Crystal; Symmetry; Case; Method; Remark; Mean electron effective mass [m_e]; measured
C2H12N12O4; C2/c; at 3 GPa; r2SCAN+D3(BJ); doubtful: two programs disagree under rVV10; 7.46; -
Sn7SSe5Te; R3m; -; GGA-PBEsol; doubtful: the gap is so narrow that the bands may be inverted; 0.11; -
ordered MgSn0.5Si0.5N2; I-42m; at 3 GPa; TPSS; -; 0.23; -
ZnTiO3 (zinc metatitanate); I4/mcm; -; r2SCAN meta-GGA; -; 0.32; -
MgAlInHfO6; R3; -; EV93; -; 0.43; -
Al5As4Sb; I-4; +2.25% uniaxial strain along [001]; vdW-DF2; -; 0.07; -
C5H4N2O3Se2; P-1; -; optB88-vdW; -; 2.91; -
Sc2O3 (scandium oxide); Pbca; biaxially strained by +3.6% in the (100) plane; GGA-PBEsol; doubtful: the result may have an error that comes from the set-up or the analysis; 2.70; -
ordered ZnS0.5Se0.5; Cm; ε = +1% along [100], all other strain components zero; GGA-PBEsol; -; 0.13; -
C8H7BrO2Ru; P-1; -; DFT-LDA; -; 2.29; -
cubic sodium niobate; -; at 2 GPa; v2-sregTM; doubtful; 0.40; -
AlInTe3; R3m; -; TASK; -; 0.40; -
Mg3BeN2O; P4/mmm; -; HISS; -; 0.33; -
Mg2MnSe3; Imm2; at 4 GPa; BEEF-vdW; -; 1.65; -
Ca2InSbO6; R3; -; GGA-PBEsol; -; 0.41; -
NaCaP; F-43m; -; PBEsol+D3; -; 1.04; -
P2Se3 (diphosphorus triselenide); P-3m1; -; r2SCAN+D3(BJ); doubtful: the gap is so narrow that the bands may be inverted; 0.10; -
β-tin selenide; -; biaxially strained by +3% in the (001) plane; r2SCAN meta-GGA; doubtful: the gap is so narrow that the bands may be inverted; 0.22; -
Cs3TaSe4; I-42m; -; GGA-PBEsol; -; 0.86; -
fcc Ar; Fm-3m; at 8 GPa; rMGGAC; -; 0.47; Ar (solid, Fm-3m) at ambient pressure: electron mass 0.5 m_e (from Wannier series of Xe impurity, impurity exciton spectra)
ordered Ag2Si0.5Ge0.5S3; Cm; at 6 GPa; DFT-LDA; -; 0.25; -
C6H12N2PdS4; P-1; biaxially strained by -2% in the (100) plane; rVV10; doubtful; 6.96; -
C7H3F2N; P21/m; at 3 GPa; HSE06+D3(BJ); -; 1.89; -
Sn3HfO8; C222; -; GGA-PBEsol; -; 0.32; -
SrLaPSe; R3m; -; HSE06 hybrid DFT; -; 0.36; -
ordered Ba0.5Sr0.5AgO4; P1; cell parameters taken from BaSrCu2O8; r2SCAN meta-GGA; doubtful; 2.32; -
CO2 (carbon dioxide); Pnma; -; rev-vdW-DF2; -; 0.79; -
demicheleite-(Br) (BiSBr); Pnma; -; r2SCAN+D3(BJ); -; 0.43; -
C18H10Cl2O2S2; P-1; -; rVV10; doubtful; 5.10; -
N (nitrogen); Immm; -; rev-vdW-DF2; -; 1.94; -
HfPtS3Te; P3m1; -; TPSS; doubtful: the gap is so narrow that the bands may be inverted; 0.62; -
ordered MgS0.2Se0.2Te0.6; R3m; ε = +2.4% along [1-100], all other strain components zero; GGA-PBEsol; -; 0.20; -